Relaxed structures from a DFT study of a P vacancy near the interface of Al2O3 on In-terminated InP(001)

They can include metastable forms and reference structures, such as a clean host or a free molecule. Learned potentials proposed many of the starting structures, and made any amorphous part.

A periodic cell (Al58H2In56O98P47, charge -4, net moment 1 μB), relaxed in r2SCAN:
261
Lattice="11.8136 0 0 0 11.8136 0 0.3338 0.4991 31.6408" pbc="T T T"
In 6.486 5.735 0.017
In 0.482 0.119 0.136
O 7.931 10.876 0.103
In 9.003 3.096 0.212
In 11.471 6.36 0.215
In 2.762 3.345 0.258
In 6.101 0.062 0.452
In 2.932 9.112 1.043
In 8.958 9.288 0.992
P 4.515 4.813 1.49
P 7.416 1.809 1.727
P 10.288 4.693 1.732
P 1.534 1.732 1.82
P 7.311 7.55 1.752
P 1.34 7.45 1.873
P 4.552 10.677 2.041
P 10.654 10.832 1.959
In 5.855 3.326 3.134
In 11.826 3.199 3.248
In 3.068 6.087 3.229
In 8.985 0.402 3.331
In 8.819 6.166 3.301
In 2.964 0.358 3.421
In 5.977 9.035 3.405
In 11.83 9.102 3.434
P 1.591 4.628 4.646
P 4.554 1.795 4.744
P 7.314 4.687 4.682
P 7.52 10.584 4.717
P 10.403 7.506 4.805
P 4.392 7.638 4.782
P 1.526 10.621 4.836
P 10.302 1.943 4.868
In 6.049 0.287 6.212
In 11.815 0.366 6.234
In 2.988 3.195 6.218
In 5.949 6.179 6.223
In 8.938 9.044 6.228
In 2.942 9.103 6.324
In 9.044 3.768 6.428
In 11.667 5.643 6.37
P 7.519 1.844 7.599
P 1.417 7.519 7.601
P 1.417 1.88 7.745
P 4.464 4.688 7.689
P 7.532 7.519 7.729
P 4.507 10.621 7.665
P 10.38 10.599 7.671
In 9.122 5.601 8.937
In 11.657 3.786 8.985
In 2.932 0.288 9.098
In 8.931 0.347 9.111
In 5.961 3.171 9.123
In 2.974 6.196 9.125
In 11.817 9.021 9.109
In 6.022 9.097 9.101
P 10.461 1.871 10.498
P 10.308 7.497 10.524
P 4.454 1.709 10.6
P 7.391 4.663 10.629
P 4.497 7.652 10.583
P 1.463 10.575 10.558
P 7.466 10.615 10.576
P 1.569 4.746 10.678
In 5.984 0.265 12.046
In 11.816 0.309 11.993
In 8.928 3.206 12.029
In 2.943 9.089 11.996
In 8.916 9.057 11.991
In 3.005 3.212 12.065
In 5.96 6.171 12.07
In 11.852 6.199 12.096
P 4.447 10.556 13.433
P 1.49 1.757 13.531
P 7.452 1.774 13.539
P 10.312 10.628 13.475
P 4.499 4.668 13.556
P 10.389 4.663 13.592
P 7.456 7.625 13.576
P 1.507 7.685 13.604
In 3.012 0.241 14.877
In 5.943 9.17 14.933
In 8.897 0.292 15.017
In 5.95 3.195 15.039
In 2.978 6.104 14.989
In 11.7 9.127 14.986
In 11.852 3.193 15.103
In 8.936 6.135 15.083
P 4.621 1.486 16.424
P 4.571 7.572 16.424
P 1.403 10.717 16.353
P 7.21 10.804 16.439
P 1.569 4.672 16.539
P 10.413 1.633 16.623
P 7.452 4.588 16.608
P 10.433 7.58 16.605
In 2.835 8.995 17.457
In 8.745 9.158 17.475
In 3.025 2.941 17.625
In 6.295 6.416 17.931
In 8.843 2.971 18.123
In 0.341 0.41 18.154
In 11.993 6.025 18.335
In 5.994 0.358 18.413
O 1.414 7.772 18.389
O 7.268 8.091 18.582
O 1.509 2.011 18.8
O 7.754 1.372 19.127
O 4.423 3.25 19.166
H 9.577 3.971 19.332
O 2.569 10.028 19.325
O 8.579 10.2 19.376
O 3.466 5.965 19.675
O 4.263 0.605 19.765
Al 1.213 8.778 19.793
O 5.554 10.152 19.83
Al 7.085 9.261 19.902
O 0.754 4.587 19.978
Al 4.638 4.759 19.988
O 6.126 5.75 19.969
O 11.346 9.294 20.02
O 11.514 11.746 20.081
Al 1.119 2.905 20.256
Al 10.065 10.62 20.306
Al 3.894 10.75 20.286
Al 4.344 2.164 20.736
O 11.82 7.025 20.808
Al 7.942 1.38 20.929
O 11.402 2.43 21.021
O 6.225 2.121 21.118
Al 3.116 6.762 21.138
O 2.298 8.277 21.136
O 9.511 0.435 21.324
O 2.593 2.875 21.258
Al 0.472 5.504 21.421
O 7.148 8.199 21.382
Al 6.202 6.668 21.524
O 4.757 3.977 21.593
Al 10.928 8.357 21.575
O 8.508 3.028 21.697
O 9.529 9.592 21.677
Al 11.358 0.747 21.754
O 3.14 10.623 21.994
Al 10.242 3.237 22.126
Al 6.671 3.632 22.11
O 7.285 11.906 22.122
O 2.154 5.621 22.171
O 4.554 6.885 22.16
O 4.254 1.135 22.355
O 10.901 4.88 22.385
O 1.206 0.87 22.557
Al 3.066 4.03 22.599
O 6.912 5.4 22.558
Al 2.146 9.227 22.632
O 9.807 7.391 22.671
Al 8.412 8.565 22.699
O 0.328 9.083 22.714
Al 5.934 1.025 22.789
Al 8.934 11.468 22.986
Al 2.827 12.11 23.001
O 10.823 11.466 23.224
O 10.938 2.328 23.483
O 6.47 2.636 23.559
Al 10.219 5.995 23.635
O 1.578 3.7 23.768
O 2.864 8.087 23.813
O 4.128 4.71 23.882
O 8.483 9.966 23.893
Al 0.982 2.018 23.953
Al 3.775 6.525 23.953
O 7.546 7.681 24.04
Al 11.766 10.246 24.014
O 8.787 1.077 24.137
Al 7.212 5.978 24.244
O 1.779 10.331 24.277
O 2.754 1.226 24.542
O 8.906 5.171 24.452
O 6.114 0.394 24.57
O 11.68 6.335 24.603
Al 7.288 1.701 24.78
Al 1.141 5.067 24.879
O 5.245 6.793 24.895
Al 10.24 1.617 25.094
Al 8.119 8.934 25.309
Al 2.373 8.957 25.274
O 12.027 1.377 25.412
Al 4.996 4.588 25.413
O 6.747 4.75 25.431
O 2.575 5.916 25.398
O 10.963 9.557 25.425
O 6.303 9.542 25.587
O 9.405 7.579 25.772
Al 8.472 4.108 25.912
Al 11.326 7.75 25.886
O 10.163 3.298 25.995
Al 3.656 1.4 26.064
O 4.574 2.974 26.136
Al 5.362 8.135 26.065
Al 6.036 11.225 26.051
O 7.779 2.472 26.224
O 1.208 8.294 26.393
O 3.693 8.727 26.398
O 9.688 0.443 26.482
O 1 4.25 26.462
O 4.525 11.804 26.724
O 8.54 9.714 26.902
Al 10.226 10.507 26.898
Al 0.725 0.956 27.008
O 4.467 5.324 27.043
Al 2.582 5.068 27.163
O 11.067 6.525 27.218
O 2.361 1.436 27.311
Al 11.373 3.569 27.261
Al 9.302 6.637 27.259
O 6.527 7.441 27.252
O 12.04 11.154 27.26
O 8.622 5.039 27.446
O 6.899 12.067 27.397
Al 8.388 1.27 27.586
Al 2.56 8.065 27.779
Al 4.79 3.627 27.905
O 11.497 1.966 28.043
O 1.881 6.405 28.127
Al 5.531 6.319 28.297
Al 7.606 8.856 28.261
O 3.05 3.778 28.377
O 10.773 9.42 28.422
Al 5.363 12.13 28.542
O 4.864 2.044 28.61
Al 12.043 6.118 28.602
O 4.115 7.521 28.576
O 6.021 9.682 28.597
O 8.512 2.663 28.731
O 6.138 4.614 28.655
O 8.808 7.477 28.668
O 11.639 4.41 28.831
Al 0.374 10.354 28.802
Al 7.87 4.247 28.926
O 1.966 9.503 28.875
Al 3.041 1.908 28.961
O 9.204 12.12 29.026
O 3.663 11.92 29.329
Al 10.651 1.212 29.445
Al 5.141 8.553 29.586
Al 9.965 8.418 29.696
O 8.421 9.551 29.745
O 11.407 7.102 29.834
O 6.128 7.112 29.917
O 11.762 11.689 29.926
Al 2.996 10.491 29.994
Al 8.042 11.222 30.01
O 6.435 12.014 30.021
O 1.689 2.123 30.117
Al 0.55 3.481 30.202
O 8.15 4.845 30.6
O 10.881 2.487 30.73
O 4.148 9.368 30.731
H 4.199 2.956 30.854
O 1.279 4.746 31.171
O 10.381 8.544 31.426
O 2.089 10.835 31.44

A periodic cell (Al58H2In56O98P47, charge -2, net moment 1 μB), relaxed in r2SCAN:
261
Lattice="11.8136 0 0 0 11.8136 0 0.3338 0.4991 31.6408" pbc="T T T"
In 6.457 5.729 0.007
In 0.502 0.131 0.104
O 7.928 10.878 0.102
In 8.993 3.086 0.192
In 2.773 3.349 0.249
In 11.482 6.349 0.201
In 6.094 0.052 0.447
In 2.944 9.103 1.023
In 8.952 9.278 0.969
P 4.519 4.798 1.539
P 7.409 1.801 1.726
P 10.29 4.681 1.715
P 7.288 7.551 1.733
P 1.569 1.719 1.813
P 1.354 7.444 1.871
P 10.653 10.84 1.917
P 4.556 10.666 2.047
In 11.846 3.189 3.198
In 5.876 3.308 3.167
In 8.805 6.161 3.244
In 8.966 0.366 3.292
In 3.062 6.091 3.255
In 2.984 0.352 3.427
In 5.975 9.025 3.408
In 0.049 9.145 3.377
P 1.545 4.634 4.67
P 7.372 4.676 4.706
P 10.36 7.589 4.702
P 7.507 10.585 4.735
P 4.538 1.806 4.784
P 10.354 1.871 4.802
P 4.425 7.609 4.815
P 1.551 10.608 4.849
In 6.058 0.303 6.233
In 11.83 0.336 6.235
In 2.958 3.214 6.242
In 11.555 5.784 6.208
In 5.99 6.147 6.247
In 8.932 9.046 6.23
In 9.185 3.678 6.307
In 2.954 9.071 6.329
P 7.586 1.864 7.608
P 1.387 7.481 7.6
P 4.477 4.672 7.702
P 4.521 10.6 7.694
P 10.392 10.581 7.68
P 1.373 1.892 7.774
P 7.607 7.456 7.757
In 2.942 0.295 9.117
In 8.921 0.295 9.119
In 6 3.174 9.12
In 9.278 5.67 9.09
In 2.961 6.161 9.116
In 6.044 9.04 9.116
In 11.85 9.032 9.112
In 11.561 3.573 9.197
P 4.484 1.715 10.602
P 10.413 1.72 10.646
P 7.446 4.655 10.633
P 10.385 7.542 10.602
P 4.502 7.599 10.595
P 1.496 10.562 10.587
P 7.468 10.573 10.6
P 1.542 4.716 10.674
In 8.923 9.048 12.044
In 2.981 9.067 12.008
In 5.986 0.245 12.05
In 11.855 0.212 12.109
In 3.01 3.2 12.062
In 8.909 3.175 12.089
In 5.988 6.142 12.093
In 11.887 6.179 12.148
P 4.47 10.536 13.454
P 7.445 1.733 13.574
P 1.508 1.764 13.564
P 4.496 4.649 13.576
P 10.402 4.641 13.612
P 7.498 7.583 13.616
P 1.546 7.664 13.634
P 10.347 10.525 13.591
In 3.033 0.236 14.879
In 5.993 9.157 14.936
In 8.918 0.267 15.04
In 3.009 6.108 15.026
In 5.944 3.166 15.057
In 11.842 3.182 15.135
In 8.951 6.064 15.137
In 11.768 9.03 15.101
P 4.627 1.463 16.443
P 4.615 7.576 16.433
P 1.414 10.736 16.368
P 7.276 10.75 16.461
P 10.403 1.633 16.64
P 7.431 4.563 16.634
P 1.558 4.692 16.578
P 10.487 7.439 16.73
In 2.965 9.104 17.432
In 8.812 9.107 17.53
In 3.03 2.927 17.637
In 6.321 6.422 17.951
In 8.84 2.973 18.146
In 0.317 0.422 18.166
In 6.03 0.341 18.43
In 0.444 6.151 18.431
O 1.49 7.93 18.362
O 7.3 8.089 18.609
O 1.497 2.015 18.783
O 7.759 1.391 19.14
O 4.412 3.295 19.155
H 9.606 4.025 19.293
O 2.658 10.131 19.306
O 8.602 10.23 19.359
O 3.346 5.969 19.669
Al 1.294 8.986 19.736
O 4.298 0.657 19.76
O 5.604 10.216 19.816
O 0.669 4.585 19.905
Al 7.117 9.282 19.915
Al 4.568 4.803 19.99
O 6.044 5.805 19.966
O 11.4 9.331 19.993
O 11.515 11.777 20.102
Al 1.087 2.907 20.232
Al 10.075 10.647 20.32
Al 3.955 10.82 20.317
O 11.685 6.932 20.632
Al 4.341 2.211 20.735
Al 7.923 1.405 20.947
O 11.375 2.457 21.005
O 6.211 2.162 21.121
Al 3.041 6.785 21.14
O 2.225 8.307 21.099
O 2.557 2.912 21.229
O 9.49 0.442 21.334
Al 0.396 5.481 21.389
O 7.122 8.219 21.386
Al 6.156 6.701 21.532
Al 10.93 8.326 21.498
O 4.712 4.001 21.584
O 9.535 9.537 21.609
O 8.489 3.047 21.697
Al 11.337 0.786 21.795
O 3.149 10.626 21.989
Al 10.217 3.242 22.132
Al 6.647 3.661 22.12
O 2.063 5.628 22.133
O 4.494 6.892 22.137
O 7.259 11.936 22.129
O 4.231 1.155 22.342
O 10.875 4.873 22.4
O 1.202 0.884 22.549
Al 3.021 4.055 22.588
O 6.87 5.426 22.553
O 9.821 7.375 22.636
Al 2.119 9.236 22.623
Al 8.43 8.557 22.679
O 0.301 9.043 22.682
Al 5.908 1.052 22.803
Al 8.907 11.506 23.005
Al 2.815 12.111 22.998
O 10.802 11.453 23.211
O 10.928 2.285 23.448
O 6.441 2.661 23.568
Al 10.191 6.006 23.65
O 1.563 3.704 23.765
O 2.839 8.087 23.788
O 4.099 4.726 23.874
O 8.495 9.972 23.858
Al 0.989 2.016 23.96
Al 3.767 6.543 23.978
O 7.565 7.692 24.022
Al 11.727 10.21 23.983
O 8.763 1.106 24.145
O 1.745 10.321 24.236
Al 7.163 6.007 24.251
O 8.871 5.179 24.444
O 2.742 1.21 24.544
O 6.092 0.414 24.574
O 11.664 6.339 24.601
Al 7.261 1.725 24.796
Al 1.127 5.08 24.874
O 5.266 6.837 24.855
Al 10.229 1.627 25.1
Al 8.127 8.945 25.291
Al 2.356 8.961 25.254
O 12.016 1.401 25.413
Al 4.982 4.526 25.391
O 6.72 4.749 25.42
O 2.56 5.939 25.386
O 10.949 9.552 25.414
O 6.314 9.556 25.571
O 9.401 7.575 25.761
Al 8.455 4.122 25.904
Al 11.317 7.749 25.883
O 10.156 3.312 25.977
Al 3.645 1.372 26.068
O 4.57 2.937 26.126
Al 5.364 8.157 26.054
Al 6.035 11.23 26.052
O 7.766 2.489 26.238
O 1.199 8.301 26.382
O 3.686 8.736 26.365
O 9.68 0.452 26.477
O 0.996 4.258 26.454
O 4.518 11.785 26.732
O 8.542 9.718 26.89
Al 10.224 10.512 26.891
Al 0.711 0.96 27.005
O 4.46 5.305 27.005
Al 2.577 5.07 27.154
O 11.06 6.524 27.213
O 6.529 7.443 27.233
O 12.029 11.156 27.243
O 2.351 1.424 27.311
Al 11.366 3.579 27.253
Al 9.294 6.639 27.252
O 8.61 5.042 27.441
O 6.894 12.075 27.396
Al 8.383 1.277 27.59
Al 2.556 8.07 27.756
Al 4.783 3.62 27.896
O 11.489 1.977 28.039
O 1.882 6.41 28.114
Al 5.528 6.313 28.265
Al 7.613 8.86 28.252
O 3.043 3.775 28.365
O 10.771 9.421 28.417
O 4.119 7.522 28.536
Al 5.357 12.127 28.543
O 4.857 2.041 28.61
O 6.129 4.61 28.636
Al 12.044 6.124 28.59
O 6.025 9.68 28.588
O 8.523 2.668 28.742
O 8.805 7.479 28.663
O 11.644 4.415 28.827
Al 0.373 10.357 28.786
Al 7.859 4.247 28.92
O 1.965 9.505 28.857
Al 3.036 1.903 28.952
O 9.2 12.121 29.023
O 3.658 11.92 29.334
Al 10.644 1.22 29.438
Al 5.138 8.545 29.564
Al 9.968 8.415 29.69
O 8.424 9.551 29.745
O 11.417 7.107 29.827
O 6.108 7.094 29.905
O 11.769 11.699 29.908
Al 2.991 10.484 29.982
Al 8.04 11.221 30.006
O 6.431 12.011 30.021
O 1.698 2.132 30.126
Al 0.553 3.49 30.198
O 8.122 4.839 30.605
O 10.886 2.49 30.73
O 4.145 9.356 30.714
H 4.233 3.017 30.835
O 1.282 4.747 31.183
O 10.375 8.521 31.427
O 2.089 10.824 31.435

A periodic cell (Al58H2In56O98P47, charge -1), relaxed in r2SCAN:
261
Lattice="11.8136 0 0 0 11.8136 0 0.3338 0.4991 31.6408" pbc="T T T"
In 6.441 5.721 0.008
In 0.52 0.131 0.084
O 7.921 10.878 0.104
In 8.989 3.068 0.169
In 2.783 3.336 0.23
In 11.495 6.324 0.186
In 6.083 0.047 0.439
In 8.942 9.262 0.935
In 2.949 9.091 1.013
P 4.527 4.771 1.566
P 7.408 1.79 1.722
P 10.288 4.664 1.703
P 7.272 7.548 1.725
P 1.601 1.699 1.802
P 1.362 7.429 1.866
P 10.655 10.817 1.884
P 4.558 10.653 2.048
In 0.049 3.169 3.147
In 8.956 0.323 3.25
In 5.896 3.288 3.184
In 8.799 6.157 3.206
In 3.069 6.089 3.255
In 0.062 9.146 3.347
In 2.999 0.336 3.43
In 5.971 9.019 3.41
P 10.403 1.794 4.734
P 1.542 4.605 4.656
P 7.4 4.684 4.721
P 10.325 7.62 4.662
P 7.506 10.58 4.738
P 4.533 1.807 4.797
P 4.441 7.587 4.826
P 1.557 10.59 4.844
In 9.293 3.627 6.143
In 11.514 5.798 6.059
In 6.077 0.324 6.226
In 11.851 0.312 6.245
In 8.924 9.051 6.245
In 2.949 3.205 6.261
In 6.002 6.138 6.274
In 2.945 9.042 6.313
P 7.642 1.911 7.592
P 1.338 7.439 7.583
P 4.472 4.669 7.706
P 4.519 10.598 7.685
P 10.39 10.579 7.683
P 1.353 1.895 7.786
P 7.617 7.454 7.778
In 2.947 0.302 9.12
In 8.924 0.3 9.121
In 6.022 3.19 9.116
In 2.937 6.144 9.116
In 6.031 9.04 9.127
In 11.851 9.035 9.111
In 11.506 3.532 9.239
In 9.276 5.777 9.213
P 4.496 1.729 10.588
P 4.48 7.593 10.584
P 1.501 10.564 10.579
P 7.458 10.583 10.593
P 10.387 1.702 10.68
P 1.504 4.706 10.664
P 7.446 4.665 10.652
P 10.414 7.595 10.665
In 2.978 9.069 12.016
In 11.864 0.204 12.125
In 5.98 0.254 12.057
In 3.001 3.2 12.053
In 8.897 3.179 12.122
In 5.971 6.151 12.103
In 8.905 9.081 12.075
In 11.897 6.177 12.185
P 4.468 10.54 13.451
P 7.432 1.734 13.586
P 1.509 1.767 13.562
P 10.398 4.644 13.624
P 4.481 4.651 13.57
P 7.488 7.588 13.616
P 1.552 7.671 13.646
P 10.346 10.539 13.607
In 3.034 0.24 14.885
In 5.988 9.165 14.945
In 3.011 6.112 15.041
In 8.915 0.279 15.059
In 5.929 3.172 15.065
In 11.842 3.182 15.148
In 8.945 6.072 15.148
In 11.765 9.032 15.115
P 4.624 1.463 16.447
P 4.615 7.582 16.438
P 1.414 10.74 16.366
P 7.274 10.754 16.465
P 7.422 4.569 16.632
P 1.56 4.693 16.582
P 10.403 1.639 16.65
P 10.484 7.442 16.734
In 2.965 9.11 17.438
In 8.811 9.11 17.539
In 3.029 2.926 17.647
In 6.32 6.425 17.959
In 0.32 0.419 18.174
In 8.833 2.979 18.155
In 6.028 0.34 18.443
In 0.455 6.152 18.443
O 1.483 7.938 18.355
O 7.296 8.095 18.611
O 1.492 2.018 18.783
O 7.757 1.395 19.142
O 4.415 3.299 19.154
H 9.596 4.045 19.288
O 2.651 10.137 19.304
O 8.596 10.237 19.36
O 3.34 5.971 19.666
Al 1.287 8.988 19.736
O 4.293 0.663 19.758
O 5.602 10.226 19.81
O 0.664 4.585 19.906
Al 7.114 9.287 19.919
Al 4.563 4.806 19.992
O 6.04 5.809 19.967
O 11.391 9.332 19.986
O 11.513 11.778 20.104
Al 1.083 2.907 20.235
Al 10.071 10.65 20.322
Al 3.948 10.826 20.318
O 11.688 6.935 20.626
Al 4.339 2.214 20.739
Al 7.92 1.408 20.951
O 11.37 2.458 21.006
O 6.209 2.164 21.124
Al 3.038 6.787 21.14
O 2.225 8.31 21.094
O 2.555 2.914 21.227
O 9.487 0.443 21.334
Al 0.393 5.483 21.391
O 7.116 8.224 21.388
Al 6.154 6.704 21.535
Al 10.926 8.327 21.494
O 4.708 4.003 21.585
O 9.531 9.539 21.607
O 8.487 3.05 21.698
Al 11.334 0.787 21.796
O 3.145 10.628 21.986
Al 10.214 3.245 22.134
Al 6.647 3.664 22.122
O 2.06 5.629 22.132
O 4.491 6.891 22.136
O 7.257 11.94 22.134
O 4.228 1.157 22.343
O 10.872 4.877 22.4
O 1.2 0.888 22.549
Al 3.018 4.056 22.588
O 6.867 5.429 22.555
O 9.819 7.376 22.632
Al 2.118 9.237 22.62
Al 8.428 8.561 22.68
O 0.298 9.046 22.675
Al 5.904 1.055 22.808
Al 8.904 11.51 23.009
Al 2.812 12.111 22.998
O 10.8 11.457 23.212
O 10.926 2.29 23.451
O 6.438 2.665 23.572
Al 10.187 6.009 23.649
O 1.563 3.705 23.765
O 2.838 8.086 23.785
O 4.098 4.726 23.875
O 8.497 9.975 23.86
Al 0.984 2.02 23.958
Al 3.77 6.544 23.977
O 7.567 7.697 24.025
Al 11.725 10.211 23.978
O 8.76 1.11 24.151
O 1.743 10.321 24.233
Al 7.156 6.013 24.254
O 8.868 5.184 24.449
O 2.74 1.206 24.546
O 6.088 0.42 24.581
O 11.662 6.343 24.598
Al 7.258 1.731 24.801
Al 1.126 5.085 24.87
O 5.272 6.841 24.85
Al 10.227 1.631 25.101
Al 8.13 8.948 25.292
Al 2.356 8.96 25.251
O 12.014 1.408 25.414
Al 4.983 4.512 25.386
O 6.719 4.749 25.422
O 2.559 5.941 25.384
O 10.949 9.554 25.412
O 6.319 9.559 25.578
O 9.401 7.581 25.764
Al 8.453 4.125 25.905
Al 11.317 7.751 25.879
O 10.152 3.314 25.983
Al 3.647 1.365 26.064
O 4.57 2.929 26.129
Al 5.369 8.158 26.05
Al 6.039 11.232 26.055
O 7.763 2.492 26.247
O 1.2 8.302 26.382
O 3.689 8.736 26.361
O 9.682 0.458 26.483
O 0.996 4.262 26.452
O 4.523 11.784 26.742
O 8.547 9.721 26.895
Al 10.227 10.514 26.887
Al 0.713 0.961 27
O 4.46 5.3 26.999
Al 2.579 5.069 27.145
O 11.058 6.522 27.208
Al 9.292 6.638 27.249
O 6.53 7.443 27.236
O 12.029 11.158 27.24
O 2.353 1.419 27.311
Al 11.368 3.58 27.251
O 8.606 5.043 27.446
O 6.897 12.076 27.404
Al 8.384 1.282 27.594
Al 2.561 8.069 27.749
Al 4.781 3.62 27.894
O 11.5 1.981 28.044
O 1.89 6.409 28.11
Al 5.525 6.311 28.258
Al 7.624 8.861 28.255
O 3.04 3.773 28.363
O 10.777 9.42 28.42
O 4.123 7.524 28.534
Al 5.357 12.133 28.54
O 4.857 2.045 28.618
O 6.125 4.61 28.639
Al 12.051 6.125 28.576
O 6.042 9.678 28.604
O 8.81 7.476 28.666
O 8.524 2.671 28.758
O 11.647 4.418 28.829
Al 0.382 10.353 28.777
Al 3.038 1.901 28.944
Al 7.853 4.25 28.919
O 1.972 9.505 28.853
O 9.202 12.123 29.029
O 3.659 11.923 29.34
Al 10.65 1.216 29.433
Al 5.144 8.54 29.563
Al 9.979 8.406 29.687
O 11.439 7.109 29.82
O 8.439 9.549 29.758
O 6.101 7.083 29.913
O 11.781 11.699 29.903
Al 2.997 10.48 29.976
Al 8.038 11.219 30.001
O 6.429 12.012 30.022
O 1.715 2.139 30.139
Al 0.559 3.491 30.191
O 8.105 4.836 30.617
O 10.897 2.483 30.732
O 4.151 9.353 30.714
H 4.276 3.051 30.824
O 1.285 4.74 31.196
O 10.367 8.479 31.432
O 2.093 10.813 31.435
